* Tutton salt Tl2Mg(SeO4)2·6H2O: r2SCAN RMS atomic displacement (H, a axis, 298 K) 0.195 Å, square root of the b-axis mean-square displacement of H at 298 K 0.197 Å, rms displacement of H along c at 298 K 0.189 Å, RMS atomic displacement (Se, a axis, 298 K) 0.149 Å, square root of the b-axis mean-square displacement of Se at 298 K 0.142 Å, rms displacement of Se along c at 298 K 0.131 Å
* PrRhSn (P-62m): r2SCAN rms displacement of Pr along c at 298 K 0.087 Å, Pr RMS displacement ⊥ c at 298 K 0.087 Å, rms displacement of Rh along c at 298 K 0.086 Å, Rh RMS displacement ⊥ c at 298 K 0.093 Å, rms displacement of Sn along c at 298 K 0.078 Å, Sn RMS displacement ⊥ c at 298 K 0.084 Å
* Er3CrS6 (Pnnm): r2SCAN RMS atomic displacement (S, a axis, 298 K) 0.080 Å, square root of the b-axis mean-square displacement of S at 298 K 0.077 Å, rms displacement of S along c at 298 K 0.076 Å
* CoAl4B2O10 (P21/c): r2SCAN+U RMS atomic displacement (Co, a axis, 298 K) 0.065 Å, square root of the b-axis mean-square displacement of Co at 298 K 0.057 Å, rms displacement of Co along c at 298 K 0.065 Å, RMS atomic displacement (Al, a axis, 298 K) 0.055 Å, square root of the b-axis mean-square displacement of Al at 298 K 0.057 Å, rms displacement of Al along c at 298 K 0.053 Å
* HoCoSi2 (Cmcm): r2SCAN RMS atomic displacement (Si, a axis, 298 K) 0.088 Å, square root of the b-axis mean-square displacement of Si at 298 K 0.072 Å, rms displacement of Si along c at 298 K 0.077 Å
* GaZrSbO6 (P4_2nm): r2SCAN rms displacement of Ga along c at 298 K 0.055 Å, Ga RMS displacement ⊥ c at 298 K 0.067 Å, rms displacement of Zr along c at 298 K 0.054 Å, Zr RMS displacement ⊥ c at 298 K 0.069 Å, rms displacement of Sb along c at 298 K 0.048 Å, Sb RMS displacement ⊥ c at 298 K 0.055 Å
* stannite copper cadmium germanium selenide (I-42m): r2SCAN rms displacement of Cu along c at 298 K 0.143 Å, Cu RMS displacement ⊥ c at 298 K 0.134 Å, rms displacement of Cd along c at 298 K 0.139 Å, Cd RMS displacement ⊥ c at 298 K 0.125 Å, rms displacement of Ge along c at 298 K 0.093 Å, Ge RMS displacement ⊥ c at 298 K 0.095 Å
* Sr5NbN5 (Pbcm): r2SCAN RMS atomic displacement (N, a axis, 298 K) 0.096 Å, square root of the b-axis mean-square displacement of N at 298 K 0.102 Å, rms displacement of N along c at 298 K 0.099 Å
* In4Sn3O12 (P1): r2SCAN RMS atomic displacement (In, a axis, 298 K) 0.071 Å, square root of the b-axis mean-square displacement of In at 298 K 0.069 Å, rms displacement of In along c at 298 K 0.070 Å, RMS atomic displacement (Sn, a axis, 298 K) 0.060 Å, square root of the b-axis mean-square displacement of Sn at 298 K 0.068 Å, rms displacement of Sn along c at 298 K 0.066 Å
* manganese(II) hexacyanoruthenate(II) (P-31m): r2SCAN rms displacement of N along c at 298 K 0.112 Å, N RMS displacement ⊥ c at 298 K 0.122 Å
* SrGe(BO3)2 (R-3): r2SCAN rms displacement of O along c at 298 K 0.096 Å, O RMS displacement ⊥ c at 298 K 0.074 Å
* MgFeInO4 (Imma): r2SCAN+U RMS atomic displacement (In, a axis, 298 K) 0.068 Å, square root of the b-axis mean-square displacement of In at 298 K 0.057 Å, rms displacement of In along c at 298 K 0.064 Å, RMS atomic displacement (O, a axis, 298 K) 0.074 Å, square root of the b-axis mean-square displacement of O at 298 K 0.072 Å, rms displacement of O along c at 298 K 0.072 Å
* Mn3Pt (P-4m2): r2SCAN rms displacement of Mn along c at 298 K 0.074 Å, Mn RMS displacement ⊥ c at 298 K 0.080 Å, rms displacement of Pt along c at 298 K 0.070 Å, Pt RMS displacement ⊥ c at 298 K 0.072 Å
* Mg2CrN3 (Cmc21): r2SCAN RMS atomic displacement (N, a axis, 298 K) 0.072 Å, square root of the b-axis mean-square displacement of N at 298 K 0.072 Å, rms displacement of N along c at 298 K 0.083 Å
* SrY2S4 (Pnma): r2SCAN RMS atomic displacement (Sr, a axis, 298 K) 0.111 Å, square root of the b-axis mean-square displacement of Sr at 298 K 0.090 Å, rms displacement of Sr along c at 298 K 0.101 Å, RMS atomic displacement (Y, a axis, 298 K) 0.092 Å, square root of the b-axis mean-square displacement of Y at 298 K 0.080 Å, rms displacement of Y along c at 298 K 0.085 Å
* europium(II) thiocyanate (C2/c): r2SCAN RMS atomic displacement (N, a axis, 298 K) 0.152 Å, square root of the b-axis mean-square displacement of N at 298 K 0.124 Å, rms displacement of N along c at 298 K 0.132 Å, RMS atomic displacement (S, a axis, 298 K) 0.128 Å, square root of the b-axis mean-square displacement of S at 298 K 0.132 Å, rms displacement of S along c at 298 K 0.196 Å
* copper sulfate (Pnma): r2SCAN RMS atomic displacement (O, a axis, 298 K) 0.103 Å, square root of the b-axis mean-square displacement of O at 298 K 0.097 Å, rms displacement of O along c at 298 K 0.107 Å
* MgP2O6 (C2/c): r2SCAN RMS atomic displacement (Mg, a axis, 298 K) 0.080 Å, square root of the b-axis mean-square displacement of Mg at 298 K 0.077 Å, rms displacement of Mg along c at 298 K 0.078 Å, RMS atomic displacement (P, a axis, 298 K) 0.072 Å, square root of the b-axis mean-square displacement of P at 298 K 0.069 Å, rms displacement of P along c at 298 K 0.075 Å
* CaMnFeF6 (P4_2nm): r2SCAN+U rms displacement of F along c at 298 K 0.107 Å, F RMS displacement ⊥ c at 298 K 0.139 Å
* Li4RhSbO6 (C2): r2SCAN RMS atomic displacement (Li, a axis, 298 K) 0.139 Å, square root of the b-axis mean-square displacement of Li at 298 K 0.131 Å, rms displacement of Li along c at 298 K 0.127 Å, RMS atomic displacement (Rh, a axis, 298 K) 0.053 Å, square root of the b-axis mean-square displacement of Rh at 298 K 0.055 Å, rms displacement of Rh along c at 298 K 0.061 Å
* CuAlTiS4 (Imma): r2SCAN RMS atomic displacement (Cu, a axis, 298 K) 0.097 Å, square root of the b-axis mean-square displacement of Cu at 298 K 0.098 Å, rms displacement of Cu along c at 298 K 0.098 Å, RMS atomic displacement (Al, a axis, 298 K) 0.090 Å, square root of the b-axis mean-square displacement of Al at 298 K 0.085 Å, rms displacement of Al along c at 298 K 0.105 Å
* Rb2PbPuSe4 (P2/m): r2SCAN+rVV10 RMS atomic displacement (Pu, a axis, 298 K) 0.091 Å, square root of the b-axis mean-square displacement of Pu at 298 K 0.085 Å, rms displacement of Pu along c at 298 K 0.098 Å, RMS atomic displacement (Se, a axis, 298 K) 0.111 Å, square root of the b-axis mean-square displacement of Se at 298 K 0.108 Å, rms displacement of Se along c at 298 K 0.109 Å
* MnZr2TaO8 (C2/m): r2SCAN+U RMS atomic displacement (Mn, a axis, 298 K) 0.077 Å, square root of the b-axis mean-square displacement of Mn at 298 K 0.060 Å, rms displacement of Mn along c at 298 K 0.069 Å, RMS atomic displacement (Zr, a axis, 298 K) 0.069 Å, square root of the b-axis mean-square displacement of Zr at 298 K 0.084 Å, rms displacement of Zr along c at 298 K 0.053 Å
* sodium iodate (Pnma): r2SCAN RMS atomic displacement (Na, a axis, 298 K) 0.127 Å, square root of the b-axis mean-square displacement of Na at 298 K 0.127 Å, rms displacement of Na along c at 298 K 0.117 Å, RMS atomic displacement (I, a axis, 298 K) 0.094 Å, square root of the b-axis mean-square displacement of I at 298 K 0.123 Å, rms displacement of I along c at 298 K 0.094 Å
* Sb3O4F (P2_1/c): r2SCAN RMS atomic displacement (F, a axis, 298 K) 0.149 Å, square root of the b-axis mean-square displacement of F at 298 K 0.191 Å, rms displacement of F along c at 298 K 0.154 Å
* SrMgZnF6 (P-31c): r2SCAN rms displacement of F along c at 298 K 0.130 Å, F RMS displacement ⊥ c at 298 K 0.120 Å
* BaMgMnS3 (Cmcm): r2SCAN RMS atomic displacement (Mn, a axis, 298 K) 0.091 Å, square root of the b-axis mean-square displacement of Mn at 298 K 0.101 Å, rms displacement of Mn along c at 298 K 0.107 Å, RMS atomic displacement (S, a axis, 298 K) 0.101 Å, square root of the b-axis mean-square displacement of S at 298 K 0.104 Å, rms displacement of S along c at 298 K 0.100 Å
* InAl2CrS6 (C2/c): r2SCAN RMS atomic displacement (In, a axis, 298 K) 0.102 Å, square root of the b-axis mean-square displacement of In at 298 K 0.092 Å, rms displacement of In along c at 298 K 0.088 Å, RMS atomic displacement (Al, a axis, 298 K) 0.085 Å, square root of the b-axis mean-square displacement of Al at 298 K 0.088 Å, rms displacement of Al along c at 298 K 0.087 Å
* beta-K2SO4-type barium orthosilicate: r2SCAN RMS atomic displacement (O, a axis, 298 K) 0.104 Å, square root of the b-axis mean-square displacement of O at 298 K 0.118 Å, rms displacement of O along c at 298 K 0.118 Å
* Ba2Zn2SbAsF2 (P4mm): r2SCAN rms displacement of Ba along c at 298 K 0.117 Å, Ba RMS displacement ⊥ c at 298 K 0.098 Å, rms displacement of Zn along c at 298 K 0.127 Å, Zn RMS displacement ⊥ c at 298 K 0.120 Å, rms displacement of Sb along c at 298 K 0.104 Å, Sb RMS displacement ⊥ c at 298 K 0.105 Å
* BiSe2 (C2/m): r2SCAN+rVV10 RMS atomic displacement (Bi, a axis, 298 K) 0.123 Å, square root of the b-axis mean-square displacement of Bi at 298 K 0.130 Å, rms displacement of Bi along c at 298 K 0.131 Å, RMS atomic displacement (Se, a axis, 298 K) 0.109 Å, square root of the b-axis mean-square displacement of Se at 298 K 0.125 Å, rms displacement of Se along c at 298 K 0.116 Å
* hafnium tritelluride (P2_1/m): r2SCAN+rVV10 RMS atomic displacement (Hf, a axis, 298 K) 0.090 Å, square root of the b-axis mean-square displacement of Hf at 298 K 0.081 Å, rms displacement of Hf along c at 298 K 0.087 Å, RMS atomic displacement (Te, a axis, 298 K) 0.089 Å, square root of the b-axis mean-square displacement of Te at 298 K 0.098 Å, rms displacement of Te along c at 298 K 0.104 Å